Computed values

At the B2GP-PLYP-D3(BJ)//ωB97X-D3(BJ) level, gaseous WBr4⁻ (quartet, anion of: tungsten tetrabromide) (remark: the doublet is spin-contaminated, so the true gap may differ much) shows an electronic energy of the doublet relative to the quartet of 0.38 eV.
At the PBE0-D3(BJ)//ωB97X-D3(BJ) level, gaseous Co(NMe2)⁻ (quartet, anion of: (dimethylamido)cobalt) (remark: the doublet is spin-contaminated, so the true gap may differ much) shows an electronic energy of the doublet relative to the quartet of 0.46 eV.
According to B2GP-PLYP-D3(BJ)//ωB97X-D3(BJ), gaseous Mo(CO)2(NH3)⁺ (quartet, cation of: amminedicarbonylmolybdenum) (remark: a ground state's spin is unsure) has an electronic energy of the doublet relative to the quartet of -0.02 eV.
At the r2SCAN-D4//ωB97X-D3(BJ) level, gaseous RuF2(CO)2⁺ (quartet, cation of: dicarbonyldifluororuthenium) shows an electronic energy of the doublet relative to the quartet of 0.28 eV.
At the B2GP-PLYP-D3(BJ)//ωB97X-D3(BJ) level, gaseous MoCl(CO)2 (name: dicarbonylchloromolybdenum) (remark: a ground state's spin is unsure) shows an electronic energy of the doublet relative to the quartet of -0.02 eV.
According to PBE0-D3(BJ)//ωB97X-D3(BJ), gaseous NbS (name: niobium monosulfide) (remark: the doublet is spin-contaminated, so the true gap may differ much) has an electronic energy of the doublet relative to the quartet of 0.55 eV.
According to PBE0-D3(BJ)//ωB97X-D3(BJ), gaseous TaI3⁻ (quartet, anion of: tantalum triiodide) (remark: the doublet is spin-contaminated, so the true gap may differ much) has an electronic energy of the doublet relative to the quartet of 0.52 eV.
At the B2GP-PLYP-D3(BJ)//ωB97X-D3(BJ) level, gaseous RhBr⁺ (quartet, cation of: rhodium monobromide) (remark: the doublet is spin-contaminated, so the true gap may differ much) shows an electronic energy of the doublet relative to the quartet of 0.37 eV.